* YAcFe2O6 (space group Cm): r2SCAN+U shifted to the HSE06 gap direct optical absorption onset E_onset at 1 μm⁻¹ 3.66 eV, computed absorption onset energy minus bandgap 0.07 eV, direct optical absorption onset E_onset at 10 μm⁻¹ 3.99 eV, coefficient of direct absorption for 589 nm light 0.00 per μm, theoretical maximum power conversion efficiency of a 0.5 μm thick solar cell from direct absorption 0.7 %
* monoclinic Na2Pr4O2Cl9 (space group P2_1/m): r2SCAN meta-GGA (remark: 4f levels left out) computed minimum direct energy gap 0.94 eV
* Li2Sr3Zn2P4 (space group P-3m1): r2SCAN meta-GGA average volume of lithium atoms by Bader partitioning 3.6 Å³, average volume of strontium atoms by Bader partitioning 19.3 Å³, average volume of zinc atoms by Bader partitioning 15.3 Å³, average volume of phosphorus atoms by Bader partitioning 34.8 Å³
* Sr2FePaO6 (space group Fm-3m): r2SCAN+U computed band gap 2.60 eV
* Ba4MnSb3O12 (space group Im-3m): r2SCAN+U max. atomic-sphere spin moment ms 4.20 μB
* rhombohedral ScGaO3 (space group R-3): r2SCAN shifted to the HSE06 gap direct optical absorption onset E_onset at 1 μm⁻¹ 6.31 eV, computed absorption onset energy minus bandgap 0.11 eV, direct optical absorption onset E_onset at 10 μm⁻¹ 6.57 eV, coefficient of direct absorption for 589 nm light 0.00 per μm, theoretical maximum power conversion efficiency of a 0.5 μm thick solar cell from direct absorption 0.0 %
* cubic SrAg4Bi (space group F-43m): r2SCAN meta-GGA partial DOS of Sr 4d states at EF per eV and Sr atom 0.19, partial DOS of Ag 4d states at EF per eV and Ag atom 0.025, partial DOS of Bi 6s states at EF per eV and Bi atom 0.070, partial DOS of Bi 6p states at EF per eV and Bi atom 0.52
* monoclinic K2CdHfTe4 (space group P2/m): r2SCAN+rVV10 minimum hafnium–tellurium bond distance d_min 2.92 angstrom, minimum cadmium–tellurium bond distance d_min 2.96 angstrom, minimum potassium–tellurium bond distance d_min 3.38 angstrom
* monoclinic Na3Gd(BO3)2 (space group P2_1/c): r2SCAN meta-GGA hole mass 11° off the a-axis 1.5 m_0, b-axis hole mass mh,b 14 m_0, mh* (11° from c*) 17 m_0
* orthorhombic FeNi5 (space group Cmmm): r2SCAN meta-GGA occupation n_3d per Fe atom 6.6, occupied Fe 3d band center relative to the Fermi level -3.68 eV, occupation n_3d per Ni atom 8.8, occupied Ni 3d band center relative to the Fermi level -2.40 eV
* CaPdSi2 (space group Immm): r2SCAN meta-GGA Pd-site Vzz -7.49 ×10²¹ V/m², palladium electric field gradient (EFG) asymmetry parameter 0.66, unsigned quadrupole coupling constant (QCC) of Pd 119 MHz, frequency of the uppermost Pd NQR line 33.4 MHz
* tetragonal BaSrHfO4 (space group I4mm): r2SCAN meta-GGA E_above_hull 43 meV atom⁻¹, cohesive energy Ec 6.50 eV per atom, mass density 6.94 g/cc, E_form (SOC) -3.416 eV per atom
* hexagonal Hf4AuGeN2 (space group P-6m2): r2SCAN meta-GGA Drude plasma frequency 3.79 eV, vF,rms 5.09 ×10⁵ m/s, figure of merit ρ0λ 19.3 ×10⁻¹⁶ Ω m², plasma frequency along the direction where it is lowest 2.15 eV, maximum plasma energy ħω_p 4.38 eV, ρλ along the most favorable axis 15.0 ×10⁻¹⁶ Ω m²
* orthorhombic Rb2ZnGeS4 (space group Fddd): r2SCAN+rVV10 conduction-band effective mass along c 0.55 m_0, electron effective mass along [100] 0.70 m_0, conduction-band effective mass along b 0.86 m_0
* cubic YPd2Sn (space group Fm-3m): r2SCAN meta-GGA ratio of absorption cross-section to particle volume for a small sphere suspended in water at wavelengths of 400 to 700 nm 24 μm²/μm³, ratio of absorption cross-section to particle volume for a small sphere suspended in water at wavelengths of 700 to 1350 nm 6.1 μm²/μm³
* orthorhombic Ti6NbGa5 (space group Immm): r2SCAN meta-GGA volume scaling exponent of the magnetic moment 7.04, hydrostatic bulk modulus 128 GPa